With r2SCAN, we obtain for TiAg3 (P4/nmm) a stiffness coefficient c11 of 173 GPa, a stiffness coefficient c12 of 61.8 GPa, a stiffness coefficient c13 of 91.4 GPa, a stiffness coefficient c33 of 140 GPa, a stiffness coefficient c44 of 49.3 GPa and a stiffness coefficient c66 of 18.1 GPa.

Calculations on Sc₃Mg₂Pd₂ (C2/m) with r2SCAN yield a stiffness coefficient c46 of -3.3 GPa.

Calculations on ScPd₄Pt (Cmmm) with r2SCAN yield a stiffness coefficient c44 of 91.8 GPa, a stiffness coefficient c55 of 89.2 GPa and a stiffness coefficient c66 of 94.3 GPa.

With r2SCAN+rVV10, we obtain for C28H22N2Nd2O18 (P-1) a stiffness coefficient c24 of -4.2 GPa, a stiffness coefficient c25 of 6.3 GPa, a stiffness coefficient c26 of 0.2 GPa, a stiffness coefficient c34 of -16.6 GPa, a stiffness coefficient c35 of 25.4 GPa and a stiffness coefficient c36 of -11.8 GPa.

With r2SCAN, we obtain for LiBa₂ReN₄ (P2₁/m) a stiffness coefficient c44 of 38.8 GPa, a stiffness coefficient c55 of 24.1 GPa, a stiffness coefficient c66 of 25.4 GPa, a stiffness coefficient c15 of 4.1 GPa, a stiffness coefficient c25 of 4.7 GPa and a stiffness coefficient c35 of 16.0 GPa.

With r2SCAN, we obtain for PtAuGa₂ (C2/m) a stiffness coefficient c44 of 41.4 GPa, a stiffness coefficient c55 of 42.6 GPa, a stiffness coefficient c66 of 4.8 GPa, a stiffness coefficient c15 of -3.7 GPa, a stiffness coefficient c25 of 3.8 GPa and a stiffness coefficient c35 of 0.2 GPa.

Calculations on Ca₂Au₄InSi₃ (P4̄m2) with r2SCAN yield a stiffness coefficient c11 of 137 GPa, a stiffness coefficient c12 of 55.5 GPa, a stiffness coefficient c13 of 80.2 GPa, a stiffness coefficient c33 of 150 GPa, a stiffness coefficient c44 of 24.6 GPa and a stiffness coefficient c66 of 29.4 GPa.

With r2SCAN, we obtain for Ag₃ZnF₇ (Cm) a stiffness coefficient c46 of 0.2 GPa.